Simulation summary

diamond cubic Si (space group Fd-3m), C–Au defect pair (C_i–Au_Si), charge -2, spin 1/2, about Cs symmetry, nucleus: Si with 1 C at 1.86 Å, 3 Si at 2.30 to 2.49 Å and 1 Au at 2.42 Å, 1.86 Å from the atom with the most spin; DD-PBE0 on HSE06 geometries (remark: another electronic state than HSE06's; the isotropic part lacks core polarization); isotropic part of the ²⁹Si hyperfine tensor 21.7 MHz; ²⁹Si anisotropic hyperfine parameter b (with A∥ = a + 2b) 0.18 MHz